DFT results

single Zr adatom on bare α-quartz SiO<sub>2</sub>(0001), closed by siloxane bridges by transition-state theory on PBEsol with r²SCAN+rVV10's prefactor (remark: the same calculation in r2SCAN+rVV10 missed its lab check on barriers) => single-path hopping rate in the second most favorable direction at 25 °C 9.2e+08 s⁻¹, single-path hopping rate in the second most favorable direction at 100 °C 4.7e+09 s⁻¹, single-path hopping rate in the second most favorable direction at 250 °C 3e+10 s⁻¹, single-path hopping rate in the second most favorable direction at 400 °C 8.3e+10 s⁻¹
individual Sn atom on an uncovered AlN(10-10) substrate by transition-state theory on PBEsol with r²SCAN+rVV10's prefactor (remark: the same calculation in r2SCAN+rVV10 missed its lab check on barriers; assumes that the spin changes freely along the path) => single-path hopping rate in the second most favorable direction at 25 °C 3.5e-14 s⁻¹, single-path hopping rate in the second most favorable direction at 100 °C 6.8e-09 s⁻¹, single-path hopping rate in the second most favorable direction at 250 °C 0.0073 s⁻¹, single-path hopping rate in the second most favorable direction at 400 °C 16 s⁻¹